Simulation summary

[HSE06] theta-aluminum fluoride, substitutional silicon impurity at the aluminum site, direct coordinates 0.25 0.25 0.09, Wyckoff symbol 2c: transition level (+1/-1) above E_v = 7.89 eV, transition level (+1/-1) below E_c = 2.13 eV
[r2SCAN+rVV10 with HSE06 band edges] monoclinic GaTe (space group C2/m), Ga vacancy, site 4i at 0.26 0 0.7: double acceptor level (-1/-2) above E_v = 1.26 eV, double acceptor level (-1/-2) below E_c = 0.42 eV, triple acceptor level (-2/-3) above E_v = 1.37 eV, triple acceptor level (-2/-3) below E_c = 0.31 eV
[r2SCAN] β-Ga2O3 (space group C2/m), In on Ga's site next to N on O's site: donor level (+1/0) above E_v = 0.57 eV, acceptor level (0/-1) above E_v = 1.64 eV
[r2SCAN+rVV10 with HSE06 band edges] Rb2TbScTe4 (space group #10), substitutional zirconium impurity at the scandium site (remark: 4f levels left out): donor level (+1/0) above E_v = 1.12 eV, donor level (+1/0) below E_c = 0.59 eV, acceptor level (0/-1) above E_v = 1.64 eV, acceptor level (0/-1) below E_c = 0.07 eV
[DD-RSH-CAM] Na2UO2(P2O7) (space group Pna21), O vacancy, site 4a at 0.22 0.53 0.25 (remark: further charges may be stable): double donor level (+2/+1) above E_v = 1.08 eV, double donor level (+2/+1) below E_c = 6.40 eV, donor level (+1/0) above E_v = 3.57 eV, donor level (+1/0) below E_c = 3.91 eV
[DD-RSH-CAM] monoclinic lanthanum oxyorthosilicate, substitutional magnesium impurity at the lanthanum site, reduced coordinates (0.01, 0.12, 0.23), position 4e: double donor level (+2/+1) above E_v = 2.17 eV, double donor level (+2/+1) below E_c = 5.54 eV, transition level (+1/-1) above E_v = 2.61 eV, transition level (+1/-1) below E_c = 5.10 eV
[r2SCAN+rVV10 with HSE06 band edges] In2GaF5 (space group #15), interstitial hydrogen: transition level (+1/-1) above E_v = 1.39 eV, transition level (+1/-1) below E_c = 1.52 eV
[DD-RSH-CAM] Mg2GeSe4 (space group #62), substitutional lithium impurity at the magnesium site, direct coordinates 0.23 0.25 0.5, Wyckoff symbol 4c: transition level (+1/-1) above E_v = 0.74 eV, transition level (+1/-1) below E_c = 2.19 eV
[r2SCAN with HSE06 band edges] cubic scandium oxide (space group #206), interstitial molybdenum (remark: further charges may be stable): transition level (+6/+5) above E_v = 0.94 eV, transition level (+6/+5) below E_c = 4.75 eV, transition level (+5/+4) above E_v = 1.32 eV, transition level (+5/+4) below E_c = 4.38 eV, transition level (+4/+3) above E_v = 1.64 eV, transition level (+4/+3) below E_c = 4.06 eV
[DD-RSH-CAM] Ba3Ca2Si2N6 (space group #15), missing nitrogen atom, Wyckoff site 8f, x = 0.06, y = 0.45, z = 0.37 (remark: further charges may be stable): triple donor level (+3/+2) above E_v = 0.72 eV, triple donor level (+3/+2) below E_c = 2.39 eV, double donor level (+2/+1) above E_v = 1.23 eV, double donor level (+2/+1) below E_c = 1.88 eV, donor level (+1/0) above E_v = 2.70 eV, donor level (+1/0) below E_c = 0.41 eV
[HSE06] Lu6Ge4O17 (space group #13), native lutetium interstitial: transition level (+3/+1) above E_v = 3.75 eV, transition level (+3/+1) below E_c = 1.63 eV
[HSE06] copper germanium sulfide (space group #44), missing copper atom: acceptor level (0/-1) above E_v = 0.04 eV, acceptor level (0/-1) below E_c = 0.61 eV